formula	case	theory	remark	integrated spin magnetization in the atom's Voronoi volume [electrons]
monoclinic HfO2	complex formed by aluminum on the hafnium site and tungsten on the hafnium site, charge 0, spin 1/2, about C1 symmetry, nucleus: Hf with 7 O at 2.02 to 2.24 Å, 3.38 Å from the atom with the most spin	r²SCAN on HSE06 geometries	-	0.007
4H-SiC	complex formed by boron on the silicon site and fluorine on the carbon site, 4H polytype, charge +1, spin 1/2, on the hexagonal site of Si and the quasi-cubic site of C, about C1 symmetry, nucleus: Si with 4 C at 1.89 to 1.92 Å, 3.11 Å from the atom with the most spin	PBEsol on HSE06 geometries	this charge is never the stable one	0.018